Simulation summary

1. reaction MoH2Cp2* → MoHCp2* + H* on Mo(110): harmonic transition-state theory on rev-vdW-DF2 (remark: this method missed its lab check on barriers; it probably has a faster way to split) log10 of the reaction probability per incident gas molecule at 300 °C 0.0
2. InGaZnO4 (space group P2/m), complex formed by a tungsten-for-indium substitution and the fluorine interstitial, Ga and Zn ordered in rows, charge +1, spin 1/2, on the In site with 6 O at a mean 2.19 Å, about Cs symmetry, nucleus: W with 6 O at 1.74 to 2.08 Å, part of the defect and with the most spin: DD-PBE0 on HSE06 geometries (remark: sensitive to the k-mesh) site spin magnetisation (Voronoi-cell integration) 0.768 electrons
3. an O vacancy with added F near the interface of amorphous SiO2 on amorphous InGaZnO4, 0.1 Å into the amorphous SiO2 from interface 2: r²SCAN (remark: one site in one model; not checked against measurements) binding energy (positive if bound) relative to interstitial F 3.8 Å into the amorphous SiO2, Fermi level at the CBM of amorphous InGaZnO4 3.09 eV
4. gaseous Y(NCO)3⁻, doublet, anion of: tris(isocyanato)yttrium: ωB97X-D3(BJ) Hirshfeld charge of the yttrium atom 0.52 e, Hirshfeld charge on each isocyanato ligand -0.51 e, Hirshfeld atomic spin population of yttrium 0.92, Hirshfeld spin population on each isocyanato ligand 0.03